Simulation summary

monoclinic NaCaSiO₃(OH) (P2₁), vacant Na site
functional: r2SCAN with HSE06 band edges
remark: further charges may be stable
(0/−1) CTL above the VBM: 1.88 eV
(0/−1) CTL below the CBM: 4.41 eV

CaH2P2O7 (C2/c), interstitial Ca
functional: HSE06
remark: further charges may be stable
(+2/0) CTL above the VBM: 4.96 eV
(+2/0) CTL below the CBM: 2.74 eV